Measurements on AlN (wurtzite, P63mc) find a bulk modulus of 202 GPa. AlN (F-43m) was studied in DFT (r2SCAN), where its bulk modulus equals 210 GPa. Fe8Ge8LiMg7 (P4mm) was studied in DFT (r2SCAN), where its bulk modulus equals 71 GPa. Within r2SCAN+rVV10, CuSe3Tl2Y (P6_3/mmc) is found to have a bulk modulus of 49 GPa. HfNTi3 (Pmn2_1) was studied in DFT (r2SCAN), where its bulk modulus equals 143 GPa.